Simulation summary

Within PBEsol, a cluster of 5 Pt atoms on the bare MgO(100) surface (lowest-energy geometry found, no chemical reaction with the support) (remark: the same calculation in r2SCAN+rVV10 missed its lab check; the program warned about an electronic state) is found to have a per-atom atomisation energy of the adsorbed cluster into gas-phase atoms, leaving the clean slab of 4.39 eV. A Ga atom (neighbours O at 1.80, 1.82, 1.85 and 1.93 Å; nearest metal In at 2.97 Å) in amorphous InGaZnO_x (In/Ga/Zn molar ratio 2/2/1) (defect-free quenched configuration #1) was studied in LAK ΔSCF on r2SCAN geometries (remark: not checked against measurements; a learned potential made the glass), where its ΔBE(Ga 2p) relative to the Ga mean in the defect-free film equals -0.02 eV. The reaction HfCp(NMe2)3 → C11H22HfN3* + H* (by C-H scission; HfCp(NMe2)3 = (cyclopentadienyl)tris(dimethylamido)hafnium) at a full inhibitor layer of methanesulfonic acid (bound by MeSO3H → CH3SO3* + ½ H2; 6.1 per nm²), less one molecule per cell, on bare W(110) (1.48 nm² cell) was studied in optB88-vdW//r2SCAN+rVV10 (remark: not checked against measurements; the inhibitors move aside, over an unknown barrier), where its ΔEr for forming the adsorbed products from the non-interacting reactants equals 1.25 eV. A substitutional molybdenum impurity at the hafnium site in m-hafnia (charge 0, spin 1, about C1 symmetry, nucleus: Hf with 7 O at 2.04 to 2.25 Å, 3.41 Å from the atom with the most spin) was studied in DD-PBE0 on HSE06 geometries, where its local spin population from Voronoi analysis equals 0.004 electrons.